DFT results

According to G₀W₀@r2SCAN (with r2SCAN's spin-orbit coupling added), SrSnGeSe4 (Cc) has a computed least direct gap by G0W0 with spin-orbit coupling of 2.33 eV and a computed excess of the least direct gap over the band gap by G0W0 with spin-orbit coupling of 0.11 eV.
At the G₀W₀@r2SCAN (with r2SCAN's spin-orbit coupling added) level, monoclinic ordered Cs<sub>0.5</sub>Na<sub>0.5</sub>SbSe<sub>2</sub> (P2/c, No. 13) shows a computed least direct gap by G0W0 with spin-orbit coupling of 2.16 eV and a computed excess of the least direct gap over the band gap by G0W0 with spin-orbit coupling of 0.03 eV.
At the G₀W₀@r2SCAN (with r2SCAN's spin-orbit coupling added) level, monoclinic Tl<sub>2</sub>Cr<sub>2</sub>O<sub>7</sub> (thallous dichromate) (C2/c, No. 15) shows a computed least direct gap by G0W0 with spin-orbit coupling of 3.65 eV and a computed excess of the least direct gap over the band gap by G0W0 with spin-orbit coupling of 0.01 eV.
At the G₀W₀@r2SCAN (with r2SCAN's spin-orbit coupling added) level, antifluorite potassium chloroplatinate (Fm-3m, No. 225) shows a computed least direct gap by G0W0 with spin-orbit coupling of 4.03 eV and a computed excess of the least direct gap over the band gap by G0W0 with spin-orbit coupling of 0.00 eV.
According to G₀W₀@r2SCAN (with r2SCAN's spin-orbit coupling added), Ba2Se3S (Fmm2) has a computed least direct gap by G0W0 with spin-orbit coupling of 3.04 eV and a computed excess of the least direct gap over the band gap by G0W0 with spin-orbit coupling of 0.61 eV.
At the G₀W₀@r2SCAN (with r2SCAN's spin-orbit coupling added) level, anti-Ruddlesden-Popper Ca4Sb2O (I4/mmm) shows a computed least direct gap by G0W0 with spin-orbit coupling of 2.20 eV and a computed excess of the least direct gap over the band gap by G0W0 with spin-orbit coupling of 0.24 eV.
At the G₀W₀@r2SCAN level, NaVO2(OH)2 (Pc) shows a computed least direct gap by G0W0 with spin-orbit coupling of 5.76 eV and a computed excess of the least direct gap over the band gap by G0W0 with spin-orbit coupling of 0.06 eV.
At the G₀W₀@r2SCAN (with r2SCAN's spin-orbit coupling added) level, orthorhombic NaSr<sub>2</sub>SbO (Pmma, No. 51) shows a computed least direct gap by G0W0 with spin-orbit coupling of 2.11 eV and a computed excess of the least direct gap over the band gap by G0W0 with spin-orbit coupling of 0.00 eV.
At the G₀W₀@r2SCAN (with r2SCAN's spin-orbit coupling added) level, cubic Cs<sub>2</sub>S (caesium sulphide) (Fm-3m, No. 225) shows a computed least direct gap by G0W0 with spin-orbit coupling of 4.23 eV and a computed excess of the least direct gap over the band gap by G0W0 with spin-orbit coupling of 0.63 eV.
At the G₀W₀@r2SCAN (with r2SCAN's spin-orbit coupling added) level, orthorhombic CsBaSb (Pnma, No. 62) shows a computed least direct gap by G0W0 with spin-orbit coupling of 2.21 eV and a computed excess of the least direct gap over the band gap by G0W0 with spin-orbit coupling of 0.00 eV.
At the G₀W₀@r2SCAN (with r2SCAN's spin-orbit coupling added) level, SbPO4 (P21/m) shows a computed least direct gap by G0W0 with spin-orbit coupling of 6.94 eV and a computed excess of the least direct gap over the band gap by G0W0 with spin-orbit coupling of 0.37 eV.
At the G₀W₀@r2SCAN level, orthorhombic KOCN (potassium isocyanate) (Ima2, No. 46) shows a computed least direct gap by G0W0 with spin-orbit coupling of 8.49 eV and a computed excess of the least direct gap over the band gap by G0W0 with spin-orbit coupling of 0.12 eV.
At the G₀W₀@r2SCAN level, epsilon-oxovanadium(V) phosphate (Cc, No. 9) shows a computed least direct gap by G0W0 with spin-orbit coupling of 3.76 eV and a computed excess of the least direct gap over the band gap by G0W0 with spin-orbit coupling of 0.03 eV.
At the G₀W₀@r2SCAN (with r2SCAN's spin-orbit coupling added) level, monoclinic GaSb(PO<sub>4</sub>)<sub>2</sub> (C2, No. 5) shows a computed least direct gap by G0W0 with spin-orbit coupling of 7.06 eV and a computed excess of the least direct gap over the band gap by G0W0 with spin-orbit coupling of 0.03 eV.
According to G₀W₀@r2SCAN (with r2SCAN's spin-orbit coupling added), tetragonal BaPb<sub>2</sub>S<sub>3</sub> (I4/mmm, No. 139) has a computed least direct gap by G0W0 with spin-orbit coupling of 1.45 eV and a computed excess of the least direct gap over the band gap by G0W0 with spin-orbit coupling of 0.00 eV.
According to G₀W₀@r2SCAN (with r2SCAN's spin-orbit coupling added), K2IrTlH6 (Fm-3m) has a computed least direct gap by G0W0 with spin-orbit coupling of 2.71 eV and a computed excess of the least direct gap over the band gap by G0W0 with spin-orbit coupling of 0.00 eV.
According to G₀W₀@r2SCAN (with r2SCAN's spin-orbit coupling added), triclinic Li<sub>5</sub>NbSi<sub>2</sub>O<sub>9</sub> (P1, No. 1) has a computed least direct gap by G0W0 with spin-orbit coupling of 7.71 eV and a computed excess of the least direct gap over the band gap by G0W0 with spin-orbit coupling of 0.24 eV.
At the G₀W₀@r2SCAN (with r2SCAN's spin-orbit coupling added) level, cubic Cs<sub>2</sub>RbSbO<sub>3</sub> (P2<sub>1</sub>3, No. 198) shows a computed least direct gap by G0W0 with spin-orbit coupling of 5.33 eV and a computed excess of the least direct gap over the band gap by G0W0 with spin-orbit coupling of 0.01 eV.
According to G₀W₀@r2SCAN (with r2SCAN's spin-orbit coupling added), rhombohedral AgNbCl<sub>6</sub> (R-3, No. 148) has a computed least direct gap by G0W0 with spin-orbit coupling of 2.60 eV and a computed excess of the least direct gap over the band gap by G0W0 with spin-orbit coupling of 0.00 eV.
At the G₀W₀@r2SCAN (with r2SCAN's spin-orbit coupling added) level, rhombohedral SnF<sub>3</sub> (R-3, No. 148) shows a computed least direct gap by G0W0 with spin-orbit coupling of 6.35 eV and a computed excess of the least direct gap over the band gap by G0W0 with spin-orbit coupling of 0.25 eV.
At the G₀W₀@r2SCAN (with r2SCAN's spin-orbit coupling added) level, tetragonal Sr<sub>2</sub>BiH (P4/nmm, No. 129) shows a computed least direct gap by G0W0 with spin-orbit coupling of 1.65 eV and a computed excess of the least direct gap over the band gap by G0W0 with spin-orbit coupling of 0.40 eV.
According to G₀W₀@r2SCAN (with r2SCAN's spin-orbit coupling added), alpha-beryllium diiodide has a computed least direct gap by G0W0 with spin-orbit coupling of 5.83 eV and a computed excess of the least direct gap over the band gap by G0W0 with spin-orbit coupling of 0.12 eV.
At the G₀W₀@r2SCAN (with r2SCAN's spin-orbit coupling added) level, Cd5Te4Cl2 (C2/c) shows a computed least direct gap by G0W0 with spin-orbit coupling of 1.90 eV and a computed excess of the least direct gap over the band gap by G0W0 with spin-orbit coupling of 0.00 eV.
According to G₀W₀@r2SCAN (with r2SCAN's spin-orbit coupling added), monoclinic Ba<sub>2</sub>PdH<sub>6</sub> (C2/m, No. 12) has a computed least direct gap by G0W0 with spin-orbit coupling of 3.86 eV and a computed excess of the least direct gap over the band gap by G0W0 with spin-orbit coupling of 0.33 eV.
At the G₀W₀@r2SCAN (with r2SCAN's spin-orbit coupling added) level, Na2ZnGeO4 (Pc) shows a computed least direct gap by G0W0 with spin-orbit coupling of 5.74 eV and a computed excess of the least direct gap over the band gap by G0W0 with spin-orbit coupling of 0.07 eV.
At the G₀W₀@r2SCAN level, LiNbO3-type MgTiO3 (R3c) shows a computed least direct gap by G0W0 with spin-orbit coupling of 5.86 eV and a computed excess of the least direct gap over the band gap by G0W0 with spin-orbit coupling of 0.18 eV.
At the G₀W₀@r2SCAN (with r2SCAN's spin-orbit coupling added) level, hexagonal BaCdOS (P6<sub>3</sub>mc, No. 186) shows a computed least direct gap by G0W0 with spin-orbit coupling of 3.42 eV and a computed excess of the least direct gap over the band gap by G0W0 with spin-orbit coupling of 0.00 eV.
According to G₀W₀@r2SCAN (with r2SCAN's spin-orbit coupling added), tetragonal Na<sub>2</sub>HgO<sub>2</sub> (I4/mmm, No. 139) has a computed least direct gap by G0W0 with spin-orbit coupling of 3.48 eV and a computed excess of the least direct gap over the band gap by G0W0 with spin-orbit coupling of 0.14 eV.
According to G₀W₀@r2SCAN (with r2SCAN's spin-orbit coupling added), monoclinic Cd<sub>2</sub>At<sub>2</sub>IO<sub>9</sub>(IO<sub>3</sub>) (P2<sub>1</sub>, No. 4) has a computed least direct gap by G0W0 with spin-orbit coupling of 4.09 eV and a computed excess of the least direct gap over the band gap by G0W0 with spin-orbit coupling of 0.06 eV.